Computed values

[DFT (r2SCAN)] Ti₄Nb₂In₂C [I4/mmm, No. 139]: resistivity times mean free path along worst axis = 25.7 ×10⁻¹⁶ Ω m²
[DFT (r2SCAN)] Sc₃Pd₂Si₃ [Cmcm, No. 63]: resistivity times mean free path along worst axis = 69.9 ×10⁻¹⁶ Ω m²
[DFT (r2SCAN)] Ca₂Cu₃Ga₆ [P6̄2m, No. 189]: resistivity times mean free path along worst axis = 31.6 ×10⁻¹⁶ Ω m²
[DFT (r2SCAN)] TaNb₄Si₃ [I4/mcm, No. 140]: resistivity times mean free path along worst axis = 29.4 ×10⁻¹⁶ Ω m²
[DFT (r2SCAN)] Ni₈SiP₂ [Immm, No. 71]: resistivity times mean free path along worst axis = 20.9 ×10⁻¹⁶ Ω m²
[DFT (r2SCAN)] LaPtZn₄ [Pmma, No. 51]: resistivity times mean free path along worst axis = 22.5 ×10⁻¹⁶ Ω m²
[DFT (r2SCAN)] Ba₂Pd₃PtSb₄ [P4̄m2, No. 115]: resistivity times mean free path along worst axis = 83.0 ×10⁻¹⁶ Ω m²
[DFT (r2SCAN)] Ti₄MnBe₃ [P4/mmm, No. 123]: resistivity times mean free path along worst axis = 67.0 ×10⁻¹⁶ Ω m²